- bond scission in CH3F* yielding CH3* + F* on Si-terminated HfSi(210) (axes chosen so that b < c < a): RPBE//rev-vdW-DF2 (remark: not checked against measurements) reaction energy with each species adsorbed separately -1.58 eV
- substrate-free HfO2 film 6 cation layers thick, cut parallel to the (-111) plane of the monoclinic P21/c crystal, (2×1) slab cell, clean, 2 Y-for-Hf substitution and 1 V_O per 87 Å² surface unit cell, dopants in the surface cation plane: PBEsol on r²SCAN+rVV10 geometries (remark: the same calculation in r2SCAN+rVV10 missed its lab check) energy change on moving Y from the middle of the film to this layer (negative if favorable) -1.187 eV per Y
- amorphous InGaZnO4 (a-InGaZnO4), Ga atom (bonded to 5 O; 3.87 Å from the defect) at an O vacancy holding one H (charge -1; as H on metal; the missing O was bonded to 3 In; nearest metals In at 1.7 Å, In at 1.8 Å, In at 2.2 Å, Zn at 3.1 Å and In at 3.2 Å): r2SCAN (remark: such values missed their lab check; a learned potential made the glass; it may ionize in a larger cell; metals trap two of the electrons, and in HSE06 such forms are almost never as stable as charge +1) ⁷¹Ga quadrupole coupling C_Q (eQV_zz/h) -27.4 MHz, quadrupolar asymmetry 0.37
- Ca adatom on suspended single-layer 1H-MoS2 with a single Nb_Mo substitution: RPBE on r²SCAN+rVV10 geometries (remark: not checked against measurements) penetration barrier through the sheet from the landing site 7.97 eV
- gas-phase dissociation IrCp(CO)(NCMe)⁺ (rearranged) → IrCp(CO) + MeCN⁺, NCMe: acetonitrile: ωB97M-V//ωB97X-D3(BJ) (remark: not checked against measurements; a ground state's spin is unsure) E_diss at 0 K 7.49 eV
- hydroxylated (101) face of α-cristobalite SiO2 with 4.9 OH nm⁻² present as single silanols, band of the skeletal bend at O bonded to C and Hf (mixed with the skeletal bend at Hf bonded to five O; rock of CH3 bonded to C; 2 modes per cell) at the reacting site after the step O-H* + Hf(OEt)4 → O-Hf(OEt)3* + EtOH, supercell cross-section 1.6 nm²: PBEsol (remark: such values missed their lab check in r2SCAN+rVV10; the product may have lower forms) harmonic vibrational frequency (intensity-weighted average) 398 cm-1
- wurtzite ZnO, Ag substitutional on Zn adjacent to a Ga substitutional on Zn, charge +1, spin 1/2, about C1 symmetry, nucleus: Zn with 4 O at 1.96 to 1.99 Å, 3.08 Å from the atom with the most spin: r²SCAN on HSE06 geometries (remark: the isotropic part lacks core polarization) ⁶⁷Zn Fermi contact parameter a -6.84 MHz, ⁶⁷Zn anisotropic hyperfine constant b (A∥ = a + 2b) 1.12 MHz
- ScAl2 [Fd-3m], freestanding (110) thin film (t = 1.69 nm), thickness 13 atomic layers, two Al-terminated surfaces, T = 300 K, I ∥ [1-10], resolved by atomic-sphere weights: r2SCAN layer-resolved ballistic conductance fraction (layer 7 from the top, Al plane) 1.0 %
- the reaction Si2H6* → 2 SiH3* on Si-terminated IrSi(011) (axes b < a < c) precovered with 2.5 CH2CHCH2 per nm², 1.57 nm² cell: optB88-vdW//rev-vdW-DF2 (remark: the same calculation in rev-vdW-DF2 missed its lab check on clean surfaces' barriers; the path may rise further; only an estimate, as no saddle converged) activation barrier for the back reaction starting from separately adsorbed products 3.02 eV
- reaction Rh(Cp)* + O* → Rh* + cyclo[CH(O)CHCHCHCH]* on Rh(211): harmonic transition-state theory on RPBE//rev-vdW-DF2 (remark: an adsorbate's ring lies on the surface, and has nearly left its metal; the saddle is only one stage's, and another may be higher; a much lower path may exist; DFT didn't follow the whole path) log10 k_fwd (s⁻¹ per site, unit coverages) at 200 °C -12.5, log10 k_fwd (s⁻¹ per site, unit coverages) at 300 °C -8.0, log10 k_fwd (s⁻¹ per site, unit coverages) at 400 °C -4.9
- CH3Br adsorbed on W(110): detailed balance with unit sticking on optB88-vdW//rev-vdW-DF2 (remark: the same calculation in rev-vdW-DF2 missed its lab check on binding energies) desorption rate constant at 200 °C, log10(k/s⁻¹) 6.9, desorption rate constant at 300 °C, log10(k/s⁻¹) 8.2, desorption rate constant at 400 °C, log10(k/s⁻¹) 9.2
- monoclinic HfO2, S substitutional on O adjacent to interstitial H, oxygen site having 3 hafnium neighbours, mean distance 2.08 Å, excess of spin-up over spin-down worth 0 μB at charge +1 and 1 μB at charge 0: HISS (remark: one charge is never the lowest (negative U); from an extrapolated curve; such barriers missed their lab check, and real ones can be far lower) classical barrier to electron trapping by the defect in charge state +1, from configuration-coordinate curves 0.05 eV, ΔEb for e⁻ capture (Marcus), initial charge state +1 0.07 eV
- AlV2C [P6_3/mmc], interstitial Cl, p(Cl2) = 1 bar, compound formation neglected: r2SCAN (remark: not checked against measurements) log10 of the chlorine solubility (atoms per host atom) at 100 °C -49.6, log10 of the chlorine solubility (atoms per host atom) at 400 °C -29.9, log10 of the chlorine solubility (atoms per host atom) at 800 °C -20.8
- amorphous In-Ga-Zn oxide (In:Ga:Zn = 2:1:3), In atom (with a share of the trapped electrons; neighbours O at 2.20, 2.22, 2.23 and 2.48 Å; nearest metal Ga at 2.67 Å; 2.86 Å from the defect) at interstitial H (charge -1; as a hydroxyl; nearest metals In at 2.5 Å, In at 2.5 Å, Zn at 2.9 Å, In at 2.9 Å and Zn at 3.0 Å): r2SCAN (remark: not checked against measurements; a learned potential made the glass; metals trap two of the electrons, and in HSE06 such forms are almost never as stable as charge +1; includes a lasting rearrangement of the glass; without the cell's charged background, about 0.2 eV higher per unit of positive charge; with the core hole its sign may differ) initial-state indium 1s core-electron binding energy minus its mean value in the film without defects 0.49 eV, In 1s BE shift (initial state only, same atom, defective minus pristine) 0.26 eV
- a shorted capacitor of wurtzite AlN (0001) between Pt(111) electrodes, 8 cation planes thick, fcc Pt strained to fit the film, single domain, with 1/3 O added for each outermost cation at its top interface, polarized toward the top interface: r²SCAN+rVV10 (remark: the same calculation in HSE06 missed its lab check; an electrode reconstructed; an interface reacted) Schottky barrier for electrons ΦBn (P away from the contact) 3.45 eV, EC − EF at the interface that the polarisation points towards 2.14 eV, hole Schottky barrier height with polarization pointing away from the interface 1.44 eV, hole barrier Φh at the interface with positive bound polarization charge 2.75 eV
- CuAu-type In0.5Ga0.5As, C substitutional on As adjacent to a C substitutional on As, atomically ordered alloy, global-minimum geometry for each charge state q: DD-r²SCAN (remark: the pair may not be bound; not checked against measurements) relaxation volume for q = -2, EF at the VBM -56.6 Å^3, charge-state -2 relaxation volume, Fermi level pinned to the conduction band edge -88.5 Å^3, sensitivity of the defect formation energy to biaxial tensile strain in the (001) plane, charge state -2, electron chemical potential at the VBM 317 meV/%, min ∂E_form/∂ε for uniaxial stress along tetragonal [100], tension positive, minimum taken over orientations, charge state q = -2, εF = VBM 144 meV/%, upper limit over orientations of the formation energy vs. tensile strain slope, [100] uniaxial stress in the tetragonal setting, charge -2, Fermi energy at the valence band edge 168 meV/%
- Ga-Zn-O in the amorphous phase (Ga:Zn at. ratio 2:1), Ga atom (neighbours O at 1.83, 1.84 and 1.87 Å; nearest metal Ga at 2.71 Å; 1.72 Å from the defect) with the most spin in its sphere at an O vacancy (charge +1; the missing O was bonded to 2 Ga and 1 Zn; nearest metals Ga at 1.7 Å, Ga at 1.7 Å, Zn at 2.1 Å, Zn at 3.6 Å and Zn at 3.8 Å): HSE06 on r²SCAN geometries (remark: a learned potential made the glass; this form is never the stable one in HSE06) site-projected s spin magnetisation (PAW sphere) 0.066 electrons, l = 1 projected spin population in the atom's PAW augmentation sphere 0.093 electrons, atomic d spin population ρd within the PAW radius 0.008 electrons
- CHCHO adsorbed on Ir(100): rev-vdW-DF2 adsorbate net charge from Bader charge analysis -0.57 e, Δφ on adsorption at 1.19 nm² per adsorbate -0.45 eV, highest adsorbate normal-mode frequency (harmonic approximation) 3039 cm-1
- Ge(100)-(2×1), with one Br on each dimer atom, etch step (*Ge)2(*GeBr)GeBr + H2O(g) → (*Ge)2(*GeBr)Ge(OH) + HBr(g) (H2O replacing Br), 1.28 nm² cell: HSE06-D3(BJ)//r²SCAN+rVV10 with a CCSD(T) cluster correction (remark: not checked against measurements) adsorption energy E_ads before reaction (negative = exothermic) -0.42 eV, energy of reaction for infinitely separated reactants and products 0.76 eV, ΔE_rxn from isolated reactants to adsorbed products (before desorption) 0.50 eV, E_des of the gaseous product 0.27 eV
- Zr(NEtMe)4 adsorbed on 4H-SiC(0001), with one H on each top Si atom, molecularly adsorbed at 0.64 per nm²: HSE06-D3//r²SCAN+rVV10 (remark: not checked against measurements) binding energy to the surface (negative if bound) -0.80 eV
- SiO2 on the (001) surface of Si0.5Ge0.5 constrained in plane to the silicon lattice, O atom (bonded to 2 Si at 1.63 to 1.64 Å with an angle of 132°; 2.5 Å from the defect's centre; 2.8 Å into the amorphous SiO2 from the interface) at an O vacancy (charge 0; 2.7 Å into the amorphous SiO2 from the interface) in a stack: r²SCAN ΔSCF on HSE06 geometries (remark: atoms' shifts narrowly missed their lab check; one small model of the interface; the alloy is an ordered stand-in) O 1s chemical shift from the average binding energy in the bulk-like region of the amorphous SiO2 in the absence of the defect -0.49 eV
- wurtzite CdSe, space group P6₃mc (No. 186), doped with Br at 2.78% of the Se sites (4.9×10^20 cm^-3), periodic impurities in the neutral charge state, lattice vectors from r2SCAN+rVV10 before doping: r2SCAN (remark: not checked against measurements) direction-averaged linear strain of the lattice at zero stress 0.280 %, eigenstrain along the c axis 0.363 %, in-plane lattice strain (⊥ c) on relaxing the cell 0.239 %, (Δa/a)/N_dopant 5.74 Å^3, calculated ΔEg from dopant-induced strain only -0.022 eV
- ordered PbZr0.5Ti0.5O3 [R3m], interstitial Fe, dopant-favourable growth limit, μ_Fe − μ_Fe(elemental) = -0.53 eV: r²SCAN with HSE06 band edges (remark: a lower state may be missing; an unsure finite-size correction; not checked against measurements) E_f(q = +5, EF = E_VBM) -6.14 eV
- reaction Ru(C2H5)Cp(CO)2* → RuCp(CO)2* + C2H5* on Ru(10-15) precovered with 8.9 NH per nm², cell cross-section 1.69 nm^2: optB88-vdW//rev-vdW-DF2 (remark: the same calculation in rev-vdW-DF2 missed its lab check on clean surfaces' barriers; it binds differently on the clean surface) ΔETS relative to the clean surface (gas-phase reference for both) 2.42 eV